Q: What does hybrid DFT (HSE06) give for an N vacancy near the interface of Si3N4 on the polar faces of Al0.25Ga0.75N (1.4 Å into the amorphous Si3N4 from interface 2, the N face, (000-1), of Al0.25Ga0.75N against Si3N4, at a site bonded to 3 Si, Fermi level at the VBM of Al0.25Ga0.75N, against N2 molecules) (remark: one site in one model; not converged with the cell's size; not checked against measurements)?
A: The defect formation energy in charge state -1 is 5.72 eV.

Q: What does rev-vdW-DF2 give for AlH(Me-amd) adsorbed on the Ni(111) surface (Me-amd: N,N'-dimethylacetamidinate) (remark: this method missed its lab check; some starts fell apart, so it may be short-lived)?
A: The formation energy w.r.t. Al(s) + CH₄(g) + NH₃(g) + H₂(g) is 1.85 eV.

Q: What does rev-vdW-DF2 give for CCHCHCCHC(ads) on Ru(10-11) (remark: this method missed its lab check)?
A: The formation energy relative to CH₄(g) and H₂(g) is 4.32 eV.

Q: What does PBEsol on r2SCAN geometries give for V_Ta in a-Ni₅₀Ta₅₀ (site-averaged) (remark: not checked against measurements; a learned potential made the glass; only 2 sites gave a value; sites were chosen for an easy hop of the host's atom)?
A: The Ta vacancy formation energy, bulk tantalum reference is 2.34 eV.

Task: estimate the DFT (r2SCAN) result for H_i near the interfaces of Hf₀.₅Zr₀.₅O₂ with a SiO₂ interlayer on Si(001) (6.5 Å into the Si from interface 1, the upper (001) face of Si against SiO2, bonded to 2 Si at charge +1, bonded to 1 Si at charge -1, Fermi level at the VBM of Si, against H2 molecules) (remark: one site in one model; not checked against measurements).
Answer: defect formation energy in charge state 0 1.62 eV and defect formation energy in charge state -1 2.15 eV

Task: estimate the optB88-vdW//rev-vdW-DF2 result for CH₃O on N/Ti-terminated TiN(100) (remark: the same calculation in rev-vdW-DF2 missed its lab check).
Answer: formation energy referenced to gas-phase CH₄, H₂O and H₂ -0.19 eV

Q: What does rev-vdW-DF2 give for SiClI2 adsorbed on Co/Si-terminated CoSi(100) (remark: this method missed its lab check)?
A: The formation energy w.r.t. HCl(g) + SiH₄(g) + HI(g) + H₂(g) is -4.66 eV.

Q: What does r2SCAN+rVV10//rev-vdW-DF2 give for CH₃CHNHCH₃/δ-Ni₂Si(100) (Ni-terminated, axes b < a < c) (remark: the same calculation in rev-vdW-DF2 missed its lab check)?
A: The formation energy referenced to gas-phase CH₄, NH₃ and H₂ is 1.77 eV.